DFT results

Ru (0001), bare, (1,3-cyclohexadiene)(p-cymene)ruthenium adsorbed, 1.01 nm² cell by r2SCAN+rVV10 (remark: crowded by its periodic images; the adsorbed molecule has a nearly broken bond) → supercell dipole moment change due to adsorption, positive when the positive end points to the vacuum 0.93 e Å, adsorbate-induced work function shift -1.71 eV, adsorption-energy ZPE correction -0.19 eV, entropy change on adsorption (harmonic approximation, 250 °C, 1 bar) -219 J/(mol K)
gas-phase dissociative ionization e⁻ + ZnH(OiPr) → Zn(OiPr) + H⁺ + 2 e⁻ by ωB97M-V//ωB97X-D3(BJ) (remark: not checked against measurements) → thermochemical threshold E_th(0 K) 16.92 eV
p(2×1)-O/Mo(110) (0.5 ML, threefold hollow), N atom (bonded to 2 H, and to 2 Mo of the surface) of intact adsorbed NH2, coverage 0.89 per nm² by RPBE ΔSCF on r2SCAN+rVV10 geometries (remark: not checked against measurements) → N 1s chemical shift from nitrogen bonded to 3 H in the free NH3 molecule, vacuum-referenced by adding the adsorbate-free surface's work function -2.54 eV
Cu2O(100) with 5.6 bridging OH per 100 Å² (model for the native oxide on copper), reaction butanal → C4H7O* + H* (by C-H scission), 1.43 nm² cell by r2SCAN+rVV10 (remark: not checked against measurements) → energy of the adsorbed products relative to the separated reactants, with surface annealing -0.46 eV
bcc W(100) surface with randomly deposited C at a coverage of 8.1 atoms/nm² after annealing, mean of 2 samples, 161 Å² surface cell by PBEsol + SOC + Boltzmann transport (remark: the same calculation in r2SCAN missed its lab check; the bare face reconstructs in this cell) → 1 - p (0 for a specular surface) 0.749, dρ/d(1/t) per surface in the thick-film limit 15.14 μΩ cm nm
the gas-phase oxidative addition RhCl(PF3) + N2H4 → Rh(NH2)2Cl(PF3) by r2SCAN-D4//ωB97X-D3(BJ) (remark: the same calculation in ωB97M-V missed its lab check on activation energies) → activation enthalpy at 298 K relative to the separated reactants on the triplet surface -4.7 kJ mol⁻¹
amorphous InGaZnO4 of low density (5.24 g/cm³), O atom (bonded to 1 In and 2 Ga; 3.10 Å from the defect) at an O vacancy (charge 0; the missing O was bonded to 2 Ga and 1 Zn; nearest metals Ga at 1.5 Å, Ga at 1.6 Å, Zn at 1.9 Å, Zn at 3.1 Å and Ga at 3.7 Å) by HSE06 on r2SCAN geometries (remark: such values missed their lab check; a learned potential made the glass) → ¹⁷O quadrupolar coupling constant C_Q 6.17 MHz
AlSb (aluminum antimonide), B_Sb defect, charge -2, no free-carrier scattering, 1e20 defects/cm³, 300 K, relaxation-time approximation by r2SCAN + T-matrix and Boltzmann transport (remark: this method missed its lab check on dopants that give free carriers; the defect's scattering is probably a little low) → frequency below which phonons contribute 50% of κ_L 1.1 THz, MFP below which phonons contribute 50% of the lattice thermal conductivity 560 nm
the gas-phase reaction Al(CH2CHCH2)(CH3)2 → Al(CH2CHCH)(CH3) + CH4 by rev-vdW-DF2//PBE0-D3(BJ) (remark: the same calculation in ωB97M-V missed its lab check on main-group barriers) → ΔH‡(298 K), single step 186.1 kJ mol⁻¹
fluorinated m-HfO2(-111) slab with 18.3 F atoms per nm² of surface, surface Hf atom (bonded to 4 F and O, and to 2 N of the adsorbate; 0.1 Å below the adsorbate-free surface's top heavy atom) beside intact adsorbed SiMe2(NMe2)2, coverage 0.76 per nm² by r2SCAN ΔSCF on r2SCAN+rVV10 geometries (remark: its lab check passed, but had no case like this; the surface is metastable, as it has a lower form; a bond of the surface opens; less sure for a transition metal in a compound) → Hf 4f7/2 binding energy shift relative to the substrate peak 1.12 eV, initial-state term of ΔE_B(Hf 4f7/2) relative to the substrate line 0.76 eV, final-state contribution to the Hf 4f7/2 core-level shift relative to the substrate peak 0.36 eV
titanium iridium silicide (TiIrSi) (No. 62), r2SCAN structure, axes b < a < c by LAK → mean Fermi velocity v_F 2.29 ×10⁵ m/s
Al-W compound Al5W (No. 182), W_Al defect, the 2d Al site by RPBE + dilute-defect thermodynamics (remark: not checked against measurements) → E_f,eff (low T, stoichiometric composition) 1.66 eV